Computed values

* otherwise H-terminated Si(110), cell's unreacted Si-H bonds (9, held in place) around the step SiH3CH3(g) → SiH2CH3* + H* (at two bonded surface atoms (bare Si and bare Si)), 1.3 nm² cell: PBEsol Born charges (remark: not checked against measurements; the product may have lower forms; rough, from few k-points) post-reaction IR intensity summed over their stretching modes, with the field perpendicular to the surface 56 km/mol